DFT results

Q: What does MS-PBEl give for orthorhombic PdNiSi2 (Pmn21, no. 31) (at the lattice parameters of CoNiSi2)?
A: The computed energy band gap is 0.00 eV.

Task: estimate the r²SCAN+SOC result for In3GaP3Sb (R3m) (on the lattice of In3GaAs3Sb).
Answer: computed energy band gap 0.00 eV

Q: What does HSE06 hybrid DFT give for Y3Sc3AuSi2 (P-62m)?
A: The computed energy band gap is 0.00 eV.

Task: estimate the r2SCAN meta-GGA result for SnHf3CGe3 (P3m1) (on the lattice of SnPb3CGe3).
Answer: computed energy band gap 0.00 eV

Task: estimate the optPBE-vdW result for monoclinic Hg2Mn2S3Te (Pm, no. 6).
Answer: computed energy band gap 0.00 eV

Task: estimate the HSE06 hybrid DFT result for tetragonal Hf4CO3 (P4/mmm, no. 123).
Answer: computed energy band gap 0.00 eV

Task: estimate the DFT-LDA result for LaN2 (I4/mmm).
Answer: computed energy band gap 0.00 eV

Task: estimate the HISS result for cubic Cu6In2N (Fm-3m, no. 225).
Answer: computed energy band gap 0.00 eV

Q: What does WC give for rhombohedral SnZrI6 (R-3, no. 148)?
A: The computed energy band gap is 1.08 eV.

Task: estimate the SOGGA result for InAl3P3Sb (Amm2) (on the lattice of GaAl3P3Sb).
Answer: computed energy band gap 0.00 eV

Task: estimate the DFT-LDA result for rhombohedral BaCa2Si6 (R-3, no. 148).
Answer: computed energy band gap 0.00 eV

Task: estimate the WC result for trigonal CsRbLiInH6 (P3m1, no. 156).
Answer: computed energy band gap 1.46 eV

Task: estimate the DFT-LDA result for tetragonal TiSiC2 (P-4m2, no. 115) (+2% [001] uniaxial strain, lateral dimensions fixed) (remark: doubtful: the gap is so narrow that the bands may be crossed or inverted).
Answer: computed energy band gap 0.13 eV

Q: What does r2SCAN meta-GGA give for orthorhombic Mg2Pd2Al (Immm, no. 71)?
A: The computed energy band gap is 0.00 eV.

Task: estimate the PBEsol+SOC result for tetragonal NaTbO2 (I41/amd, no. 141) (+0.5% biaxial strain parallel to (001)) (remark: doubtful: the gap is so narrow that the bands may be crossed or inverted).
Answer: computed energy band gap 0.03 eV

Task: estimate the DSH result for monoclinic PNO (Cc, no. 9).
Answer: computed energy band gap 8.61 eV

Task: estimate the PBEsol+D3(BJ) result for triclinic Cu4Zn2Sn2Se7S (P1, no. 1).
Answer: computed energy band gap 0.00 eV

Task: estimate the HSE06 hybrid DFT result for orthorhombic GeSi5 (Imm2, no. 44) (6 GPa).
Answer: computed energy band gap 1.02 eV

Q: What does DFT-LDA give for Cu3GeN (Pm-3m)?
A: The computed energy band gap is 0.00 eV.

Task: estimate the HSE06 hybrid DFT result for monoclinic SrSe3 (Pc, no. 7).
Answer: computed energy band gap 1.46 eV

Task: estimate the DFT-LDA result for In3AlAs4 (P3m1) (+1.5% biaxial strain in the (0001) plane, other dimensions held).
Answer: computed energy band gap 0.00 eV

Q: What does r2SCAN meta-GGA give for rhombohedral CaTaO3 (R3c, no. 161)?
A: The computed energy band gap is 0.00 eV.

Q: What does GW (G0W0 from HSE06) give for Cs2Cd2BrCl5 (Cm) (on the lattice of Cs2Pb2BrCl5)?
A: The computed energy band gap is 5.23 eV.

Task: estimate the rVV10 result for trigonal Zr2SnS5Se (P3m1, no. 156) (1 GPa).
Answer: computed energy band gap 0.42 eV